film of NbIr (101) on SnSe (100) [Pnma]
functional: r2SCAN+rVV10
remark: this method failed a lab check: work of separation
work of separation: 1.81 J/m²

film of MoP2 (111) on cubic HfO2 (110)
functional: r2SCAN+rVV10
minimum distance across the interface d_min: 1.67 Å
interface dipole: 1.69 eV

Pd2Si–GaN (0001) interface
functional: r2SCAN with HSE06 band edges
remark: this method failed its lab check
electron Schottky barrier: 1.47 eV
hole Schottky barrier: 1.68 eV

F-43m ZnSe(110) on Pbcn CaNb2O6(100)
functional: r2SCAN+rVV10 with HSE06 band edges
valence band step from CaNb2O6 to ZnSe: 1.82 eV
conduction band step from CaNb2O6 to ZnSe: -1.12 eV